Calculated properties

| crystal | system | method | remark | result |
|---|---|---|---|---|
| slab model of the tetragonal HfO2 (101) surface (P42/nmc, free-standing, 6 cation layers) | indexed on a 3.6 × 3.6 × 5.2 Å cell, 1×2 cell, bare, doped with 2 Al for Hf and 1 O vacancy per 89 Å² cell, dopants in the second cation layer | one-shot HSE06 on r2SCAN+rVV10 orbitals and geometries | not checked against measurements; the doped film is only metastable | energy of solution with corundum consumed and monoclinic HfO2 released 0.156 eV per Al |
| unsupported 6-cation-layer (100) slab cleaved from ferroelectric o-ZrO2 (Pca21) | polar axis c, 1×2 cell, bare, doped with 2 Al for Zr and 1 O vacancy per 51 Å² cell, dopants in the middle layers | LDA on r2SCAN+rVV10 geometries | not checked against measurements; includes the doped film's leaving its phase | energy of solution with corundum consumed and monoclinic ZrO2 released 0.828 eV per Al; doping-induced change in vacuum-level offset (absolute value) 0.22 eV |